Computed values

CuBr, sheet
functional: PBEsol
electron effective mass: 0.41 m_e

Ge5SnN8 (Pm), -1% biaxial strain in the (100) plane
functional: r²SCAN
electron effective mass: 0.23 m_e

AlGa3O6 (Cm), +1.6% uniaxial strain along [010]
functional: WC
electron effective mass: 0.25 m_e

alpha-ZrNBr, -1.6% biaxial strain in the (001) plane
functional: r2SCAN+D3(BJ)
electron effective mass: 0.54 m_e

GeSiP2 (P3m1), at 2 GPa
functional: GLLB-SC
remark: doubtful
electron effective mass: 0.37 m_e

Sr2BN2Br (R-3m), -2% biaxial strain in the (0001) plane
functional: revPBE+D3(BJ)
electron effective mass: 0.39 m_e

α-Si3N4
functional: r²SCAN
electron effective mass: 0.69 m_e
experimental value: Si3N4 (amorphous): electron mass = 0.5 m_e (film, approximate value)

Hf3Si3N8 (C2)
functional: revPBE
electron effective mass: 0.64 m_e

Mg4SeTe3 (P-4m2)
functional: r²SCAN
electron effective mass: 0.24 m_e

AlSc3O6 (Cm), on the lattice of Ga3AlO6
functional: PBE
electron effective mass: 0.92 m_e

In8Te3Se3S2 (Pm)
functional: rSCAN
electron effective mass: 0.12 m_e

SnO2 (P6222)
functional: r2SCAN+D3(BJ)
electron effective mass: 0.37 m_e
experimental value: SnO2 (P42/mnm): electron mass = 0.3 m_e (density-of-states)

Ti8CaSr7O24 (Pm-3m), +1% biaxial strain in the (111) plane
functional: PBE
electron effective mass: 0.59 m_e

AlB3N4 (R3m), at 4.5 GPa
functional: GFN1-xTB (tight binding)
electron effective mass: 1.74 m_e

CaRb2H2Cl2 (P4/mmm), on the lattice of K2CaH2Cl2
functional: LDA
electron effective mass: 0.79 m_e

AlRbSiO4 (P63), -1.5% uniaxial strain along [11-20]
functional: PBE
electron effective mass: 0.46 m_e

AlB6N7 (Fmm2)
functional: GFN1-xTB (tight binding)
electron effective mass: 0.88 m_e

Ca2HgCdS4 (P3m1)
functional: PBE
electron effective mass: 0.15 m_e

ZrHfO4 (Pmma)
functional: PBE+U
electron effective mass: 0.87 m_e

Zr2P2ClBr, sheet, +1% biaxial strain in its plane
functional: PBEsol
remark: doubtful: the gap is so narrow that the bands may be inverted
electron effective mass: 0.71 m_e

ZnMg2O3 (P-3m1), +1.6% uniaxial strain along [1-100], other dimensions held
functional: r²SCAN
electron effective mass: 0.33 m_e

HfZrGe2O8 (C2/m)
functional: AM05
electron effective mass: 0.33 m_e

MgGeO2 (Cm)
functional: rev-vdW-DF2
electron effective mass: 0.84 m_e

InZnGaO4 (R3m), on the lattice of GaCdInO4
functional: r²SCAN
electron effective mass: 0.19 m_e
experimental value: unstrained InZnGaO4 (amorphous): electron mass = 0.34 m_e